According to HISS+SOC, Y4GaAs5 [Imm2] has a theoretical E$_g$ of 2.06 eV.
According to MACE-MPA-0+D3(BJ) (machine-learned potential), LiBiOSe [P4/nmm, tetragonal] (remark: without LO-TO splitting) has a top zone-centre optical mode of 494 cm^-1.
At the LDA level, ordered Al$_{0.25}$Ga$_{0.75}$P$_{0.75}$As$_{0.25}$ [Pm, monoclinic] shows a theoretical lowest direct band-gap energy E$_{dir}$ of 1.152 eV.
At the MACE-MPA-0 (machine-learned potential) level, ordered BaAl$_{0.5}$Ga$_{1.5}$O$_4$ [P1, triclinic] shows a G$_H$ of 34.75 GPa, an aggregate Young's modulus Y (VRH) of 90.10 GPa, a Γ-point frequency of the computational cell's topmost phonon branch of 815.0 cm^-1, a formation energy referenced to the Ama2 phases of BaAl$_2$O$_4$ and BaGa$_2$O$_4$ of 1.195 meV atom⁻¹, an isotropic Poisson ratio (VRH) of 0.296 and a longitudinal acoustic velocity (polycrystalline average) of 5.080 km s⁻¹.
At the HSE level, YZnGa$_3$ [I4mm, tetragonal] shows a formation energy per atom of -0.45 eV per atom.
At the r²SCAN level, HfIrCu [Cmcm, orthorhombic] (-0.75% biaxial strain in the (010) plane) shows a mean atomic volume of 16.0 Å³ per atom.
At the optB88-vdW level, TaMoN [P4/nmm, tetragonal] shows a near-Fermi-level density of states (DOS, window half-width ≈ 0.2 eV) of 0.277 states/eV per atom.
According to MS-B86bl, Ti2Ru3Al [P4/mmm] (+3.6% biaxial strain in the (001) plane) has a mean atomic volume of 14.8 Å³ per atom.
At the HSE level, ordered In$_{0.25}$Al$_{0.75}$As$_{0.5}$Sb$_{0.5}$ [R3m, rhombohedral] (on the lattice of InAl3P2Sb2) shows a theoretical lowest direct band-gap energy E$_{dir}$ of 1.340 eV.
According to MACE-MPA-0 (machine-learned potential), Ni$_5$Ge [Cmmm, orthorhombic] has a mean atomic volume of 11.2 Å³ per atom.
At the TASK level, KB2BiO6 [R-3] (remark: doubtful) shows an electron band mass of 1.42 m0.
According to PET-OMat-S (machine-learned potential), Nb$_5$VMo$_2$ [C2, monoclinic] (-4.5% uniaxial strain along [100], other dimensions held) (remark: without LO-TO splitting) has a top zone-centre optical mode of 272 cm^-1.
According to HSE06+D3, CdI2-type vanadium diiodide (+1.5% uniaxial strain along [1-100]) (remark: without LO-TO splitting) has a top zone-centre optical mode of 210 cm^-1.
According to PBEsol+D3, CaAl$_2$Ge$_2$O$_8$ [P-3, trigonal] (remark: doubtful) has a directionally averaged hole effective mass (harmonic mean) of 4.797 m0.
According to r²SCAN, ordered Sn$_{0.5}$Ge$_{0.5}$Pb$_2$ [P3m1, trigonal] has a bulk modulus of 35 GPa.
According to GFN1-xTB (tight binding), α-gallium nitride (+1.2% uniaxial strain along [11-20]) has a total energy per atom referenced to zero strain of 0.849 meV atom⁻¹ and a tension-positive uniaxial stress of 1.739 GPa.